Calculated properties

Rb2AcYTe4 (P2/m) / DD-RSH-CAM / calculated energy band gap: 2.7 eV
MgZnSeTe (R3m), -1.6% isotropic strain within the (0001) plane / DSH / calculated energy band gap: 2.8 eV
Ga2InSb2 (P-3m1) / HSE / calculated energy band gap: 0.0 eV
Ge4RuP4 (P1), -1.5% isotropic strain within the (001) plane / DD-r2SCANH / calculated energy band gap: 1.7 eV
Cd3HgZn2Te5Se (Cm) / optPBE-vdW / calculated energy band gap: 0.2 eV
In2Au2Pd (P-3m1) / GGA-PBEsol / calculated energy band gap: 0.0 eV
HfZrSe3Te (P3m1), -2.25% strain applied along the [1-100] axis / HSE06+D3(BJ) / calculated energy band gap: 0.0 eV
La3O4Cl (P4/mmm) / DD-PBE0+SOC / calculated energy band gap: 4.7 eV